Computed values

Q: What does HSE06 give for hexagonal ZnMgPF (P-6m2, hexagonal)?
A: The computed band-gap energy is 1.08 eV.

Task: estimate the GGA-PBE result for rhombohedral Hg4CdS4Te (R3m, rhombohedral).
Answer: density ρ 6.783 g/cm^3, mean nearest-neighbour (NN) spacing 2.614 Å, a-axis lattice constant 4.322 Å, lattice constant c 53.16 Å and mean distance d_avg of the 4 nearest atoms from the Hg site 2.668 Å